Simulation summary

Within PBE+D3(BJ), a two-dimensional crystal of BO$_{2}$N [#25] (3-layer-thick film) is found to have an average nearest-neighbor distance of 1.442 Å, a thickness t measured between outermost atomic centres of 13.70 Å and a mean layer spacing of 5.537 Å.
Within GGA-PBE, a neutral N vacancy in Ti4CN [Cmmm] (24-atom cell, from the pure elements) (remark: doubtful: it includes the strain energy of another functional's geometry) is found to have an E$_{form}$ of 4.91 eV.